DFT results

r2SCAN gives rhombohedral rhenium copper arsenide Re3Cu3As4 (R-3, No. 148) a formation energy of 0.03 eV per atom.
Boltzmann equation in the hybrid HSE06 gives CaSiTeO6 (P312) (temperature: 300) an average lattice thermal conductivity at room temperature (HSE06) of 13.7 W/mK, a min. principal κ_L (300 K, BTE, HSE06) of 5.85 W/mK, a κ_L anisotropy (max/min) at room temperature from the HSE06 phonon BTE of 3.03, a mean relative phonon linewidth at room temperature (BTE, HSE06) of 0.90 % and a coherence (tunnelling) conductivity normalised to total κ_L at room temperature (HSE06 + BTE) of 1.00 %.